Simulation summary

We ran r2SCAN on LaYMn4Si4 (001) [P4/mmm] and found that its workfunction is 2.11 eV.
We ran r2SCAN+U on antipovite (Cu5O2(PO4)2) and found that its crystallographic density D_x is 4.76 g/cm³ and its energy relative to competing phases is 10 meV per atom.
When 2H-GaSb is calculated with r2SCAN, the formation energy from the elements is -0.22 eV/atom. When GaSb (F-43m) is measured, the formation enthalpy is -41.8 kJ/mol (298 K).
When CaCu3O4 [Pm-3n] is calculated with r2SCAN+U, Reuss's bound at 300 K, the Reuss bound on the bulk modulus at room temperature calculated with r²SCAN+U is 158.6 GPa.
We ran the Boltzmann equation for a metal (r2SCAN, scaled by Ziman's formula, with PBEsol's spin-orbit correction) on Ta2V3Si [P6_3/mmc] and found that its r2SCAN Ziman electron-phonon resistivity at 77 K, SOC-corrected where applicable is 11.52 μΩ-cm.
When the (211) surface of Ni2TaAl [Fm-3m] (no spin) is calculated with r2SCAN, the γ_surf is 2.51 J m-2.
We ran r2SCAN on TaAu4 [I4/mmm] and found that its width of the photon-energy interval showing hyperbolic behaviour is 0.00 eV, its C* (CIE L*C*h) is 18, its CIE L* is 81.4, its a* value is 3, its CIELAB b* is 17 and its lowest of the three principal plasma energies is 5.50 eV.
When wurtzite CdSe is calculated with Boltzmann equation in r2SCAN+rVV10, the ratio of coherence conductivity κ_c to total lattice thermal conductivity κ_L at room temperature (BTE with the r2SCAN functional) is 1.17 %, the max/min LTC anisotropy at room temperature (DFT-r2SCAN + BTE) is 1.12, the r2SCAN BTE phonon thermal conductivity κ_ph in the direction of poorest heat conduction at room temperature is 5.11 W m⁻¹ K⁻¹, the average relative linewidth ⟨Γ/ω⟩ at room temperature from the r2SCAN phonon Boltzmann equation is 2.71 % and the direction-averaged lattice thermal conductivity κ_L at room temperature from dispersion-corrected r2SCAN is 5.32 W m⁻¹ K⁻¹. As measured, it has a thermal conductivity of 0.063 W/(cm K), or 6.3 W/(m K) (300 K).
We ran r2SCAN+D4 on Hf3Se2 [I4/mmm] and found that its cell volume per atom is 21.5 A^3/atom.
When Ac5Pd2O12 (310) [C2/m] is calculated with r2SCAN, the workfunction is 5.26 eV.
We ran r2SCAN+U on Cr2F5 [C2/c] and found that its crystallographic density D_x is 3.70 g/cm³ and its energy relative to competing phases is 10 meV per atom.
We ran Boltzmann equation in r2SCAN on ZnGeAsP [Cc] (temperature: 300) and found that its r2SCAN BTE lattice thermal conductivity at room temperature, averaged over x, y and z is 21.91 W m⁻¹ K⁻¹, its r2SCAN BTE phonon thermal conductivity κ_ph in the direction of poorest heat conduction at room temperature is 20.92 W m⁻¹ K⁻¹, its max/min LTC anisotropy at room temperature (DFT-r2SCAN + BTE) is 1.14, its average relative linewidth ⟨Γ/ω⟩ at room temperature from the r2SCAN phonon Boltzmann equation is 0.71 % and its ratio of coherence conductivity κ_c to total lattice thermal conductivity κ_L at room temperature (BTE with the r2SCAN functional) is 0.37 %.
We ran HSE06 on Li2HgSiTe4 [I-42m] and found that its computed band gap is 1.57 eV.
When TiNbO4 [Cmmm] (wavelength: 633, thickness: 10) is calculated with PBEsol, from the optical spectrum, the free-carrier plasma frequency ω_p is 3.68 eV.
We ran r2SCAN on Mg2WPt9 (111) [P4/mmm] and found that its workfunction is 4.88 eV.
We ran r2SCAN on MgSnAsP [I2_12_12_1] and found that its formation energy from the elements is -0.41 eV/atom.